DFT results

When a 2D form of α-titanous chloride (thickness of 2 layers) is calculated with optB86b-vdW, the magnetic moment is 0.25 μ_B/atom.
When a (001)-cut slab of Pd (palladium) (roughly 10 Å in thickness, outermost Pd sites occupied by Co) is calculated with PBE, the magnetic moment is 1.02 μ_B/atom.
When CdHgSeTe [R3m] is calculated with AM05, the formation energy is -0.33 eV atom⁻¹.
In experiments on Fe2O3 (phase not stated), the saturation moment per atom is 0.48 μB (saturation moment at 0 K, printed per Fe atom, ferromagnetic form). We ran PBE on Fe2O3 (diiron trioxide) [R-3c] and found that its magnetic moment is 0.40 μ_B/atom.
We ran PBE on a (001) film of VO2 (about 7 Å thick, with Nb for the outermost V) and found that its ⟨d_NN⟩ is 1.896 angstrom, its thickness between the outermost atoms is 5.949 angstrom and its distance from a substituent to the closest unsubstituted atom of the slab is 1.875 angstrom.
We ran PBE on RhCoAl2 [P4/mmm] and found that its magnetic moment is 0.06 μ_B/atom.
When the (110) face of YScInN3 [I4mm] (4.7 Å thick film) is calculated with LDA, the ionization energy is 3.94 eV.
When indium-site zinc (site 2 of 3) in a sheet of In5GaS6 (site fraction 1/15) is calculated with r²SCAN, the calculated widest DOS gap near the Fermi level E_F is 1.832 eV and the calculated HOMO-LUMO gap is 0.000 eV.
We ran PBEsol on a neutral Al vacancy in InGaAlSb3 [P3m1] (24-atom cell) and found that its average outward displacement of the defect's nearest neighbors is -0.488 angstrom and its maximum displacement of a host atom from its unrelaxed position is 1.872 angstrom.
When Li2BaCaH6 [Fm-3m] is calculated with LDA, the polycrystalline transverse sound velocity is 4.070 km s⁻¹ and the elastic-constant Debye temperature T_D is 607.5 K.
When a (001)-cut slab of AgCl (silver monochloride) (~11 Å thick) is calculated with LDA, the calculated E_g is 0.82 eV.
When the (11-20) surface of ZrMoN2 [P-6m2] (7.3 Å film) is calculated with PBEsol, the ⟨d_NN⟩ is 2.100 angstrom, the z_max − z_min of the slab's atomic positions is 6.103 angstrom and the shortest interatomic distance d_min is 1.984 angstrom.
We ran MACE-MPA-0 (machine-learned potential) on gallium-site lead in GaAs (gallium monoarsenide) (site fraction 1/16) and found that its ΔE_sub is 1.40 eV.
We ran PET-OMAD-S (machine-learned potential) on Ti4Ta2NbMoC8 [Pm] and found that its B_0 is 264 GPa.
When the (001) face of AgCuSn [I4/mmm] (12.6 Å thick film) is calculated with r²SCAN, the γ_surf is 0.50 J/m².
Measurements on GaP0.2As0.8 (alloy, F-43m) find a band gap of 1.67 eV (polycrystal, 1e+17 carriers per cm³, 300 K, direct, electroreflectance). We ran HSE06+D3(BJ) on the (11-20) surface of Ga5PAs4 [R3m] (8.1 Å film) and found that its calculated E_g is 1.74 eV.